DFT results

With r2SCAN+rVV10, we obtain for AlMo₃C₂ [P6₃/mmc] (+2.4% biaxial strain in the (0001) plane) a DOS within ~0.4 eV of EF of 0.710 states/eV per atom.

With DFT (PBEsol), we obtain for Ga₆N₃P₂As [P3m1] (-1.2% biaxial strain in the (0001) plane) a DOS within ~0.4 eV of EF of 0.089 states/eV per atom, an E_strain of 3.271 meV/atom and a mean in-plane normal stress in the tension-positive convention of -2.689 GPa.